Simulation summary

At the r2SCAN+rVV10//rev-vdW-DF2 level, CHCCH(ads) on Ru(10-11) (remark: the same calculation in rev-vdW-DF2 missed its lab check) shows a ΔE_f [CH4(g)/H2(g) reference] of 2.46 eV.
According to rev-vdW-DF2, H atom transfer from adsorbed CH2NCH to the Si-terminated CoSi2(111) surface, leaving CHNCH* (remark: not checked against measurements) has an energy of reaction with all species adsorbed separately of 0.10 eV.